orthorhombic SiSe2(010)/orthorhombic Al4CO4(010); r²SCAN+rVV10; work of separation 0.239 J/m²; shortest distance across 2.63 Å; interface dipole -0.699 eV
monoclinic As2Se3(010)/cubic La2Zr2O7(110); r²SCAN+rVV10; work of separation 0.316 J/m²; shortest distance across 2.62 Å; interface dipole 0.358 eV
orthorhombic BaTiO3(100)/InSe(0001) (P-6m2); r²SCAN+rVV10; work of separation 0.338 J/m²; shortest distance across 2.99 Å; interface dipole 0.128 eV
tetragonal Fe2B(101)/rhombohedral PtCoO2(01-12); r²SCAN+rVV10; work of separation 2.85 J/m²; shortest distance across 1.48 Å; contact potential -0.772 eV
R-3m KErS2(0001) on Fm-3m SrF2(111); r²SCAN+rVV10; work of separation 0.299 J/m²; shortest distance across 2.74 Å; interface dipole -1.25 eV
tetragonal InGaAs2(100) [zincblende (110)]/tetragonal GeO2(110), coincidence cell 2; r²SCAN+rVV10; work of separation 0.581 J/m²; shortest distance across 2.20 Å; interface dipole -1.41 eV
hexagonal Ti(0001)/cubic ScS(100); r²SCAN+rVV10; work of separation 2.38 J/m²; shortest distance across 2.52 Å; contact potential 1.89 eV
SiC(110) (F-43m)/tetragonal CuGaS2(110); r²SCAN+rVV10; work of separation 1.59 J/m²; shortest distance across 1.86 Å; interface dipole 0.233 eV
Ti-terminated Ti2AlC(0001) (211 MAX structure) covered by Y(0001); r²SCAN+rVV10; work of separation 3.11 J/m²; work of adhesion (at most twice the metal's surface energy) 2.42 J/m²; contact angle 0 degrees; spacing 2.85 Å
cubic ZnSe(110)/cubic ZrO2(110); r²SCAN+rVV10; work of separation 0.685 J/m²; shortest distance across 1.90 Å; interface dipole 1.91 eV
cubic ZnS(110)/cubic BeS(110); r²SCAN+rVV10; work of separation 0.168 J/m²; shortest distance across 2.23 Å; interface dipole -0.304 eV
I4/mcm Mo5Ge3(110) on Pm-3m CoGa(110); r²SCAN+rVV10; work of separation 3.32 J/m²; shortest distance across 2.27 Å; contact potential -0.448 eV
hexagonal Zr5Si3(0001)/trigonal La2O2Se(0001); r²SCAN+rVV10 (remark: this method failed a lab check: work of separation); work of separation 1.76 J/m²
tetragonal Mo2N(001)/tetragonal InGaAs2(001) [zincblende (100)]; r²SCAN+rVV10 (remark: this method failed a lab check: work of separation); work of separation 1.90 J/m²
rhombohedral Te4O9(0001)/hexagonal MoTe2(0001); r²SCAN+rVV10; work of separation 0.314 J/m²; shortest distance across 3.44 Å; interface dipole 0.0157 eV
cubic CdTe(110)/tetragonal AgGaSe2(101); r²SCAN+rVV10; work of separation 0.515 J/m²; shortest distance across 2.78 Å; interface dipole -0.0388 eV